When one manganese atom on an unsupported, defect-free monolayer of 1T-ZrS₂ is calculated with HSE06+rVV10 on r2SCAN+rVV10 geometries (remark: the same calculation in r2SCAN+rVV10 missed its lab check; may not be converged), the binding energy (at its deepest site, against the free atom, positive if bound) is 2.33 eV and the energy relative to the free atom (at the transition state for passing through) is 0.65 eV.

When the reaction Sc* + F* + HNMe2(g) → Sc(NMe2)* + HF(g) at a top Sc atom (originally bonded to 5 F) on fivefold site of ScF₃(100) (1.62 nm² surface cell) is calculated with r2SCAN+rVV10 (remark: not checked against measurements; a state may be metastable), the reaction energy of the ligand's uptake is 1.10 eV.

When the gas-phase dissociation SbCl2(SMe) → SbCl2 + SMe is calculated with CCSD(T)//ωB97X-D3(BJ) (remark: not checked against measurements), the bond dissociation energy at 0 K is 2.53 eV.

We ran LAK + defect scattering theory on a silver dopant on a scandium site (Ag_Sc) in Al₃Sc (Pm3̄m) (remark: not checked against measurements) and found that its residual resistivity in the dilute limit is 18.7 μΩ cm per at.%.